{"compound": "α-Al2O3", "system": "Ir replacing Al, charge -2, spin 1, about C3 symmetry, nucleus: O with 3 Al at 1.77 to 1.89 Å and 1 Ir at 2.13 Å, 2.13 Å from the atom with the most spin, mean of 3 alike", "method": "HSE06", "remark": "this charge is never the stable one", "oxygen-17 hyperfine interaction tensor eigenvalue closest to zero [MHz]": -18.2, "oxygen-17 hyperfine interaction tensor eigenvalue with the middle absolute value [MHz]": -18.7, "principal component of A(¹⁷O) with the largest absolute value [MHz]": -33.2, "core spin-polarisation contribution to A_iso(¹⁷O) [MHz]": 3.29}
{"compound": "amorphous In-Ga-Zn-O (In:Ga:Zn = 1:1:2)", "system": "O atom (bonded to 1 In and 2 Zn; 3.14 Å from the defect) at interstitial H (charge +1; as a hydroxyl; nearest metals Ga at 2.5 Å, In at 2.7 Å, Zn at 2.7 Å, Zn at 2.7 Å and Zn at 2.9 Å)", "method": "HSE06 on r2SCAN geometries", "remark": "such values missed their lab check; a learned potential made the glass; the sign means little, as η is near 1", "NQCC C_Q for ¹⁷O [MHz]": -4.22}
{"compound": "ordered In0.25Al0.75P", "space_group": "P-43m, No. 215", "system": "W replacing In, an ordered alloy", "method": "DD-RSH-CAM", "remark": "spin-orbit coupling matters here, and is left out; less sure for a partly filled d or f shell; a charge may not be stable", "double donor level (+2/+1) above Ev [eV]": 0.03, "double donor level (+2/+1) below Ec [eV]": 2.52}
{"compound": "monoclinic ZrO2", "space_group": "P21/c, No. 14", "system": "Rh replacing Zr, charge -3, atom: O with 2 Zr at 2.02 to 2.14 Å and 1 Rh at 2.09 Å, 2.1 Å from the defect", "method": "HSE06 ΔSCF on r2SCAN geometries", "remark": "such values missed their lab check", "O 1s core-level shift relative to the same site in the perfect crystal [eV]": -0.87, "O 1s core-level binding energy shift relative to the average over O sites in the perfect crystal [eV]": -1.12}
{"compound": "the aqueous oxidation of the Si-C bond of Si(OSiH3)2(OH)-CH3 (a cluster model of a low-k organosilicate) by H2O2 with F⁻", "system": "3 further explicit waters, etchant at 1 mol/L, its parts already together, multistep oxidation", "method": "ωB97M-V/C-PCM//B3LYP-D4", "remark": "this method missed its lab check; the change with temperature is unreliable; probably too high, as this functional overestimates saddles with a long O-O bond", "lg(k/s⁻¹) per bond from Eyring theory at 80 °C and c(preassociated etchant) = 1 mol/L": -12.7}
{"compound": "P on Si's site with added H near the interface of nitrided SiO2 on 4H-SiC(11-20)", "system": "2.2 Å into the 4H-SiC from interface 1", "method": "r2SCAN", "remark": "one site in one model; its depth differs with its charge; not checked against measurements", "dissociation energy for release of a free H atom, defect charge q = +1 in both initial and final states [eV]": 0.85, "E_bind relative to an isolated H atom (Fermi energy at the 4H-SiC VBM, positive for exothermic binding) [eV]": 2.94, "E_bind(H) (isolated-atom reference, exothermic positive, EF at midgap of 4H-SiC) [eV]": 1.64, "E_bind(H) (isolated-atom reference, exothermic positive, EF = E_CBM of 4H-SiC) [eV]": 2.00}
{"compound": "amorphous In-Ga oxide (In:Ga = 1:2)", "system": "Ga atom (bonded to 4 O at 1.80 to 1.91 Å) (the 2nd highest in coupling of 3 such), defect-free, quenched sample 7", "method": "r2SCAN", "remark": "such values missed their lab check; a learned potential made the glass", "⁷¹Ga quadrupole coupling constant (C_Q) [MHz]": 15.5, "asymmetry parameter of the nuclear quadrupole interaction": 0.84}
{"compound": "monoclinic HfO2", "space_group": "P21/c", "system": "C on O's site next to W on Hf's site, charge -1, spin 1/2, on the O site with 4 Hf at a mean 2.20 Å, about C1 symmetry, nucleus: O with 1 W at 2.14 Å and 3 Hf at 2.15 to 2.29 Å, 2.14 Å from the atom with the most spin", "method": "DD-PBE0 on HSE06 geometries", "isotropic ¹⁷O hyperfine constant A_iso [MHz]": -4.74, "axial component of the ¹⁷O hyperfine tensor, (A∥ − A_iso)/2 [MHz]": -3.57, "nuclear quadrupole coupling constant of ¹⁷O [MHz]": -1.56, "N↑ − N↓ in the atom's Voronoi cell [electrons]": 0.029}
{"compound": "amorphous Ga-Zn oxide (Ga:Zn = 1:2)", "system": "O atom (bonded to 4 Zn; 3.45 Å from the defect) at interstitial H (charge -1; as H on metal; nearest metals Ga at 1.6 Å, Zn at 2.9 Å, Zn at 3.1 Å, Ga at 3.2 Å and Zn at 3.4 Å)", "method": "r2SCAN", "remark": "such values missed their lab check; a learned potential made the glass; usually not the lowest form at this charge", "NQCC C_Q for ¹⁷O [MHz]": -1.46, "asymmetry parameter of the nuclear quadrupole interaction": 0.69}
{"compound": "amorphous In-Ga-Zn oxide (In:Ga:Zn = 2:1:3)", "system": "In atom (bonded to 5 O; 3.44 Å from the defect) at interstitial H (charge -1; as H on metal; nearest metals Ga at 1.6 Å, Zn at 1.9 Å, Zn at 3.1 Å, In at 3.2 Å and In at 3.3 Å)", "method": "r2SCAN", "remark": "such values missed their lab check, which had only other elements; a learned potential made the glass; usually not the lowest form at this charge; includes a lasting rearrangement of the glass", "¹¹⁵In C_Q [MHz]": 171, "asymmetry parameter of the nuclear quadrupole interaction": 0.75}
{"compound": "the reactant complex of the gas-phase protolysis AlF3 + CH3CH2OH → Al(CH3CH2O)F2 + HF", "system": "singlet", "method": "r2SCAN-D4//ωB97X-D3(BJ)", "remark": "not checked against measurements", "ΔH(298 K) relative to separated reactants [kJ mol⁻¹]": -151.1}
{"compound": "4H polytype SiC(11-20), adsorbed H coverage 22.4 nm⁻² on the initially clean surface", "system": "1.07 nm² cell", "method": "HSE06//r2SCAN+rVV10", "remark": "a rebuilt layer, which a real surface needn't reach; r2SCAN+rVV10 missed its lab check on level shifts", "vacuum-level shift ΔE_vac from the unmodified surface, with the slab-interior potential as reference [eV]": -0.74}
{"compound": "hydrated F⁻ cleaving the Si-Si bond of SiH3-SiH3, a cluster model of silicon", "system": "6 further explicit waters, etchant at 1 mol/L, associative path", "method": "ωB97M-V/SMD//B3LYP-D4", "remark": "this method missed its lab check; rough, as its top isn't a saddle", "gas-phase electronic energy component of the Gibbs free energy of activation at 25 °C [kJ mol⁻¹]": 34.4, "continuum solvation component of the Gibbs free energy barrier at 25 °C [kJ mol⁻¹]": 9.7, "zero-point component ΔE_ZPE of the Gibbs activation energy at 25 °C [kJ mol⁻¹]": -3.2, "ΔH_therm contribution to ΔG‡(25 °C) [kJ mol⁻¹]": 5.7, "entropic component of the activation free energy (−TΔS, 25 °C) [kJ mol⁻¹]": 33.8}
{"compound": "bare (0001)-oriented β-Si3N4 surface", "system": "surface N atom (bonded to 2 Si, and to Ta of the adsorbate; 0.2 Å below the adsorbate-free surface's top heavy atom) beside intact adsorbed TaCl5, coverage 0.67 per nm²", "method": "r2SCAN+rVV10", "remark": "the surface is metastable, as it has a lower form; partly dissociated, with a bond stretched by over 18%", "shortest N-Si bond distance [Å]": 1.76, "longest N–Si bond length [Å]": 1.79, "surface–adsorbate N–Ta bond length [Å]": 1.96}
{"compound": "the reaction H2O* + I* → HI* + OH* on Al-terminated NiAl(100)", "method": "RPBE//rev-vdW-DF2", "remark": "not checked against measurements", "reaction energy with each species adsorbed separately [eV]": 0.85}
{"compound": "Ga vacancy point defect near the junction of GaN(0001) and Al0.25Ga0.75N lattice-coherent with it in the plane", "system": "1.0 Å into the Al0.25Ga0.75N from interface 2, the N face, (000-1), of GaN against Al0.25Ga0.75N, at a site bonded to 4 N", "method": "HISS", "remark": "one site in one model; the defect moves or rebonds away from this site; not converged with the cell's size; the same calculation in HSE06 missed its lab check", "Hubbard U of the defect level, U_eff, with q = +3 as the middle charge state [eV]": 0.88}
{"compound": "ZrSi2", "space_group": "Cmcm, No. 63", "system": "freestanding 0.73-nm-thick (001)-oriented thin film, 4 atomic layers, 300 K, current along [100]", "method": "r2SCAN", "remark": "not checked against measurements", "ballistic conductance per unit width [G₀/nm]": 3.54, "ballistic Landauer conductance per cross-sectional area G/A [×10¹⁵ S/m²]": 0.374, "ballistic conductance per area normalized to the bulk value": 1.13, "fraction of bulk conductivity at the same constant scattering time": 0.809}
{"compound": "ZnO", "system": "complex formed by Cu replacing Zn and Na replacing Zn, in its lowest form at each charge", "method": "HSE06", "remark": "not checked against measurements", "relaxation volume at charge -1, Fermi level at the top of the valence band [Å3]": 4.5, "V_rel (q = -1, EF = CBM) [Å3]": 1.9, "linear strain dependence of the formation energy under in-plane biaxial tension on (001), defect charge -1, Fermi level pinned at the valence band edge [meV/%]": -52, "strain derivative of the defect formation energy for uniaxial stress along [100] (tensile strain positive), charge state -1, EF at the VBM, minimum over defect orientations [meV/%]": -22, "maximum strain derivative of the defect formation energy over orientations, uniaxial tension along [100], charge state -1, Fermi level at the VBM [meV/%]": -11}
{"compound": "dangling bond on a Ga atom back-bonded to two As and one O, near the interface between Al2O3 and In0.5Ga0.5As(001) terminated by cations", "system": "0.5 Å into the In0.5Ga0.5As from interface 2, the lower cation-terminated (001) face of In0.5Ga0.5As against Al2O3, total charge 0, reaction: Ga-H → bare Ga + H on a nearby anion", "method": "r2SCAN + transition-state theory with a kT/h prefactor", "remark": "one path at one site in one model; not checked against measurements", "log10 of the forward rate constant (s⁻¹) from the ZPE-corrected barrier at 125 °C": -0.6, "log10 of the forward rate constant (s⁻¹) from the ZPE-corrected barrier at 400 °C": 5.2}
{"compound": "gas-phase ion-pair formation e⁻ + Mo(NMe2)3 → Mo(NMe2)2⁻ + NMe2⁺ (rearranged) + e⁻", "method": "ωB97M-V//ωB97X-D3(BJ)", "remark": "not checked against measurements", "thermodynamic threshold energy at 0 K [eV]": 8.30}
{"compound": "one excess Mn atom in methyl-terminated silicate glass (SiCOH) having 2 methyl groups per 3 Si atoms", "system": "charge +1, mean over cells", "method": "DD-PBE0 on r2SCAN geometries", "remark": "not checked against measurements; the glass is a bond-switching model", "Em (10 Å, from lowest-energy site) [eV]": 0.75}
{"compound": "Cl_ads on the S surface of free-standing monolayer 2H-WSSe (Janus)", "method": "HSE06", "remark": "such sites, shapes and spins missed their lab check", "vertical height of Cl above the outermost atomic layer of the monolayer, charge state 0 [Å]": 2.44, "Bader charge of Cl for the defect in charge state 0 [e]": -0.32, "μ_spin, net, at charge -1 [μB]": 0.0, "shortest Cl–S bond length, charge state -1 [Å]": 3.06, "vertical height of Cl above the outermost atomic layer of the monolayer, charge state -1 [Å]": 2.46, "Bader charge of Cl for the defect in charge state -1 [e]": -0.73}
{"compound": "bare C54-TiSi2(001)", "system": "surface Ti atom (bonded to 8 Si, and to S of the adsorbate; 0.1 Å below the adsorbate-free surface's top heavy atom) beside adsorbed atomic S, coverage 0.64 per nm²", "method": "r2SCAN+rVV10", "remark": "the thin slab distorts; the surface is metastable, as it has a lower form", "shortest Ti-Si bond distance [Å]": 2.51, "longest Ti–Si bond length [Å]": 3.05, "surface–adsorbate Ti–S bond length [Å]": 2.73}
{"compound": "a 4-layer stack of GaSe in AbbA CaaC AccA CbbC stacking", "system": "sites lettered from the bottom, anions in capitals", "method": "optB86b-vdW", "remark": "not checked against measurements", "difference in mean electrostatic potential at the atomic sites (layer 2 minus layer 1, counted from the bottom) [mV]": 36.0, "difference in mean electrostatic potential at the atomic sites (layer 3 minus layer 2, counted from the bottom) [mV]": 0.0, "difference in mean electrostatic potential at the atomic sites (layer 4 minus layer 3, counted from the bottom) [mV]": -36.0}
{"compound": "Mo3Al", "space_group": "Pm-3n", "system": "Zn on Al's site", "method": "r2SCAN", "partial charge on zinc from Bader analysis [e]": -0.28, "Zn site moment, m(Zn) [μB]": 0, "relaxation volume [Å3]": -0.9, "d_min(Zn-Mo) [Å]": 2.76}
{"compound": "In-Ga-O in the amorphous phase (In:Ga at. ratio 2:1)", "system": "O atom (of a hydroxyl; neighbours Ga at 1.86 Å (which has 5 O), In at 2.16 Å (5 O); H at 1.026 Å; 1.03 Å from the defect) at interstitial H (charge +1; as a hydroxyl; nearest metals In at 2.3 Å, Ga at 2.4 Å, Ga at 2.7 Å, In at 3.0 Å and In at 3.2 Å), 1 eV broadening, energy scale calibrated to ZnO's measured peak", "method": "r2SCAN with a full core hole", "remark": "not checked against measurements; a learned potential made the glass", "σ_peak (O K-edge absorption, 1st of 2 peaks) [Mb]": 0.70, "O K-edge XANES peak height (absolute cross section, 2nd of 2 peaks) [Mb]": 1.57}
{"compound": "interstitial H in amorphous In-Sn-Zn-O with an In:Sn:Zn atomic ratio of 4:1:1", "method": "r2SCAN", "remark": "a learned potential made the glass; the activation energy is too high, to judge by measurements on In-Ga-Zn oxides", "standard deviation over samples of the long-range migration barrier from the deepest site, charge +1 [eV]": 0.11}
{"compound": "bare Ru(0001)", "system": "ordered monolayer of the alcohol C10H5F17O (R-OH → RO* + ½ H2, R = 1H,1H,2H,2H-perfluorodecyl), 3.17 molecules per nm², 2 per cell", "method": "rev-vdW-DF2", "remark": "this kind of calculation missed its lab check", "monolayer thickness (top atom of the uncoated surface to top atom of the molecules, excluding H) [Å]": 13.0}
{"compound": "cubic In2O3", "system": "Na replacing In, C2-symmetric In site, charge -2, no free-carrier scattering", "method": "r2SCAN + T-matrix and Boltzmann transport", "remark": "this method missed its lab check on dopants that give free carriers; the defect's scattering is probably a little low; the change in the bonds probably reaches beyond the atoms calculated", "critical defect density nc for a 10% loss of lattice thermal conductivity (LTC) at 300 K [per cm³]": 1.1e+20}
{"compound": "clean AlAs(001) c(4×4)β", "system": "reaction PH3(g) → PH2* + H* (dissociative adsorption) at the two atoms of one dimer (bare As and bare As), the dimer is the middle one of its block, 1.28 nm² cell", "method": "rev-vdW-DF2//r2SCAN+rVV10", "remark": "not checked against measurements", "energy of adsorption of the unreacted species (exothermic taken as negative) [eV]": -0.23}
{"compound": "GeAsSe", "space_group": "Pnna, No. 52", "system": "Pd in an interstitial position, with the pure elements as reservoirs", "method": "r2SCAN+rVV10 with HSE06 band edges", "remark": "a lower state may be missing; not checked against measurements", "ΔHf (EF = E_VBM + Eg/2) [eV]": 0.49, "equilibrium charge state for a mid-gap Fermi level [e]": 0.00}
{"compound": "an O vacancy near the interface of amorphous Hf0.5Zr0.5O2 on amorphous SiO2", "system": "1.9 Å into the amorphous Hf0.5Zr0.5O2 from interface 1, total charge +1, reaction: H in the O vacancy → the vacancy + H on a nearby anion", "method": "HISS + transition-state theory with a kT/h prefactor", "remark": "one path at one site in one model; not checked against measurements", "log10 of the forward rate constant (s⁻¹) from the ZPE-corrected barrier at 125 °C": -24.9, "log10 of the forward rate constant (s⁻¹) from the ZPE-corrected barrier at 400 °C": -9.2}